First-principles data

Crystal, Symmetry, Functional, Magnetic moment [μB per atom]
Pd3Te4, Fd-3m, DFT (r2SCAN), 0.00
Cu3TaTe2Se2, Cmm2, hybrid DFT (HSE06), 0.00
Ag3CdIn4, P1, r2SCAN+rVV10, 0.00
U2Mo2C3, C2/m, DFT (r2SCAN), 0.00